First-principles data

With PET-OMat-S (machine-learned potential), we obtain for the (110) surface of ScZrRuCo (space group F-43m) (6.7 Å film) a surface energy of 1.8 J/m2.
With MS1, we obtain for neutral S_i in HfZrCS (space group R3m) (28 atoms per supercell) a density of states within about 0.4 eV of the Fermi level of 0.199 states/eV per atom.
With DFT-PBEsol, we obtain for Cu8Si (space group I4/mmm) a formation energy of -0.1 eV/atom.
Calculations on SrAg2GeS4 (space group Pmn21) with r²SCAN+rVV10 (remark: doubtful: it relaxed to a cell whose proportions differ from the given one's by over 8%) yield a hole mass (harmonic mean over directions) of 0.843 m_e.
With DFT-PBEsol, we obtain for IrRh (space group Pmmn) (remark: doubtful) a mean Fermi velocity of 4.634 10⁵ m/s.
With r²SCAN+rVV10, we obtain for Pt substituting for Ir (next to 8 Ir and 4 Ni) in Ir3Ni4 (space group I4/mmm) (1 in 15) a substitution energy of 0.1 eV.
Calculations on a (010) film of osmium ditelluride (OsTe2) (~13 Å thick, outermost Te replaced by S) with DFT (LDA) yield a work function of 5.0 eV.
Calculations on a (110) slab of Ta3NbMo2 (space group P4/mmm) (4.5 Å thick) with DFT-r2SCAN yield a work function of 4.5 eV.